With DFT-HSE06, we obtain for F interstitial in low-density amorphous InGaZnO4 (4.75 g/cm³) (site-averaged value) (remark: a learned potential made the glass; not checked against measurements; a lower hop is often missed; one hop doesn't show how mobile it is) a lowest F hopping barrier, q = -1 of 0.84 eV.

With DFT-r2SCAN, we obtain for an intact N2 molecule in the interstitial space of amorphous In–Ga–Zn oxide (In/Ga/Zn = 1/1/2) (averaged over sites lining the voids) (remark: a learned potential made the glass; not checked against measurements; a lower hop is often missed; one hop doesn't show how mobile it is) a lowest single-hop diffusion barrier for N2 (q = 0) of 1.87 eV.

Calculations on an intact O2 molecule in the interstitial space of amorphous In–Ga–Zn oxide (In/Ga/Zn = 2/1/2) (averaged over sites lining the voids) with DFT-HSE06 (remark: a learned potential made the glass; not checked against measurements; it may sooner change its charge at most sites; a lower hop is often missed; one hop doesn't show how mobile it is; the sites that gave a value needn't be typical) yield a lowest single-hop diffusion barrier for O2 (q = 0) of 1.31 eV.

Calculations on interstitial oxygen in amorphous indium gallium zinc oxide (In:Ga:Zn = 1:2:1) (site-averaged value) with HISS (remark: a learned potential made the glass; not checked against measurements; it may sooner change its charge at most sites; a lower hop is often missed) yield a lowest single-hop barrier (charge 0, the O-O bond passes to another pair of O) of 1.92 eV.